## TaN (space group Fm-3m)
PBEsol on rescaled r²SCAN geometries results
bulk N(E<sub>F</sub>): 0.391 states/(eV atom)